Calculated properties

* CaAl2ZrO6 (R32): PBEsol atomic volume 9.8 Å³ per atom